Computed values

| Formula | Case | Functional | Remark | ¹¹⁵In Fermi contact hyperfine coupling [MHz] | Principal value of A(¹¹⁵In) with the smallest magnitude [MHz] | Intermediate-magnitude principal value of the ¹¹⁵In hyperfine tensor [MHz] | Strongest principal hyperfine coupling to the indium-115 nucleus [MHz] |
|---|---|---|---|---|---|---|---|
| amorphous InGaZnO4 | In atom (neighbours O at 2.07, 2.08, 2.16, 2.21 and 2.29 Å; nearest metal Zn at 3.01 Å; 4.02 Å from the defect) at an O vacancy (charge +1; the missing O was bonded to 2 In and 2 Zn; nearest metals Zn at 1.9 Å, In at 2.1 Å, In at 2.4 Å, Ga at 3.0 Å and Zn at 3.4 Å) | HSE06 on r2SCAN geometries | not checked against measurements; a learned potential made the glass; it may ionize in a larger cell; this method's Ga and In couplings were 30 to 70% too small in two measured radicals; the isotropic part lacks core polarization; this form is never the stable one in HSE06 | 141 | 140 | 141 | 143 |